## Mn2As [P4/nmm], (1 0 0)-oriented surface, top layer Mn2As, then Mn2As
DFT-r2SCAN results
half the trace of the surface stress tensor (tensile positive): 1.3 N/m

## fergusonite CeNbO4, (1 1 -1)-oriented surface, top layer O, then Ce
r2SCAN+U results
half the trace of the surface stress tensor (tensile positive): 0.7 N/m

## rock salt LaAs, (1 1 0)-oriented surface, top layer a half layer of LaAs, then LaAs
r2SCAN+rVV10 results
half the trace of the surface stress tensor (tensile positive): 0.5 N/m

## ErH3 [P-3c1], (10-10) surface, ending in H over ErH2
DFT-r2SCAN results
half the trace of the surface stress tensor (tensile positive): 0.2 N/m

## Ba2Ir3O10 [C2/m], (0 0 1)-oriented surface, top layer a half layer of O, then IrO2
DFT-r2SCAN results
half the trace of the surface stress tensor (tensile positive): 0.7 N/m

## Er2Ru3Ge5 [Ibam], (010) surface, ending in Ge over Ru
DFT-r2SCAN results
half the trace of the surface stress tensor (tensile positive): 1.5 N/m

## ScCuSi [P-62m], (10-10)-oriented surface, top layer Sc, then Si
DFT-r2SCAN results
half the trace of the surface stress tensor (tensile positive): 1.6 N/m

## V3Cr3Ga2 [R32], (10-11)-oriented surface, top layer a half layer of Cr, then VCrGa
DFT-r2SCAN results
half the trace of the surface stress tensor (tensile positive): 1.0 N/m

## UMn2 [Fd-3m], (1 1 0)-oriented surface, top layer a half layer of Mn, then UMn
DFT-r2SCAN results
half the trace of the surface stress tensor (tensile positive): 0.3 N/m

## NbNiB2 [Pnma], (1 0 0)-oriented surface, top layer a half layer of Ni, then Nb
DFT-r2SCAN results
half the trace of the surface stress tensor (tensile positive): 2.8 N/m

## Nb5Si3 [I4/mcm], (1 1 2)-oriented surface, top layer a half layer of Nb, then Nb
DFT-r2SCAN results
half the trace of the surface stress tensor (tensile positive): 1.7 N/m

## TlCl2 [I41/a], (112) surface, ending in Cl over 2 Cl
r2SCAN+rVV10 results
half the trace of the surface stress tensor (tensile positive): 0.2 N/m

## CuHg2InS4 [Pmn21], (1 1 0)-oriented surface, top layer CuS, then HgS
DFT-r2SCAN results
half the trace of the surface stress tensor (tensile positive): 0.0 N/m

## LaPdIn2 [Cmcm], (010) surface, ending in La over 2 In
DFT-r2SCAN results
half the trace of the surface stress tensor (tensile positive): 0.4 N/m

## YZrAs2 [R-3m], (0001) surface, ending in half a plane of Y over As
DFT-r2SCAN results
half the trace of the surface stress tensor (tensile positive): 0.6 N/m

## BaIr2P2 [I4/mmm], (1 0 3)-oriented surface, top layer Ir, then P
DFT-r2SCAN results
half the trace of the surface stress tensor (tensile positive): -0.2 N/m

## FeTi2(PO4)3 [R-3c], (10-11)-oriented surface, top layer a half layer of PO2, then O
DFT-r2SCAN results
half the trace of the surface stress tensor (tensile positive): 0.8 N/m

## Gd5Au2Sb [I4/mcm], (101) surface, ending in half a plane of Gd over Gd and Au
DFT-r2SCAN results
half the trace of the surface stress tensor (tensile positive): 0.7 N/m

## PbS [Cmcm], (1 3 1)-oriented surface, top layer Pb, then S
r2SCAN+rVV10 results
half the trace of the surface stress tensor (tensile positive): 0.2 N/m

## DyCuGe [P63mc], (10-10)-oriented surface, top layer a half layer of Dy, then CuGe
DFT-r2SCAN results
half the trace of the surface stress tensor (tensile positive): -0.4 N/m

## FeWN2 [P63/mmc], (10-10)-oriented surface, top layer N, then FeW
DFT-r2SCAN results
half the trace of the surface stress tensor (tensile positive): 4.7 N/m

## HoGa2 [P6/mmm], (10-10) surface, ending in half a plane of Ho over Ga
DFT-r2SCAN results
half the trace of the surface stress tensor (tensile positive): 0.5 N/m

## Tl2PdSe2 [Pbam], (0 1 0)-oriented surface, top layer Tl, then Se
r2SCAN+rVV10 results
half the trace of the surface stress tensor (tensile positive): 0.6 N/m

## SrMgPd [Pnma], (0 0 1)-oriented surface, top layer Sr, then Pd
DFT-r2SCAN results
half the trace of the surface stress tensor (tensile positive): 0.6 N/m

## Ca3Ru2O7 [P2/c], (0 1 0)-oriented surface, top layer 2 O, then 2 O and 2 Ca
DFT-r2SCAN results
half the trace of the surface stress tensor (tensile positive): -0.5 N/m

## rock salt ScAs, (1 1 1)-oriented surface, top layer a half layer of Sc, then As
DFT-r2SCAN results
half the trace of the surface stress tensor (tensile positive): -1.1 N/m

## Mn3O5 [P-1], (0 1 -2)-oriented surface, top layer O, then O and O
DFT-r2SCAN results
half the trace of the surface stress tensor (tensile positive): -0.2 N/m

## Ti3O [P312], (11-23)-oriented surface, top layer 3 Ti, then 2 O
DFT-r2SCAN results
half the trace of the surface stress tensor (tensile positive): 2.1 N/m

## ZnVSF5 [P-1], (0 0 1)-oriented surface, top layer a half layer of S, then a half layer of S and Zn
DFT-r2SCAN results
half the trace of the surface stress tensor (tensile positive): -0.8 N/m

## LaAg3Al2 [P6/mmm], (10-10)-oriented surface, top layer a half layer of LaAg, then Al
DFT-r2SCAN results
half the trace of the surface stress tensor (tensile positive): 1.1 N/m

## TmCd3 [Cmcm], (0 1 0)-oriented surface, top layer 2 Cd, then Tm
DFT-r2SCAN results
half the trace of the surface stress tensor (tensile positive): 0.7 N/m

## CdSe [P63mc], (10-10) surface, ending in half a plane of Cd2Se2 over CdSe
r2SCAN+rVV10 results
half the trace of the surface stress tensor (tensile positive): 0.3 N/m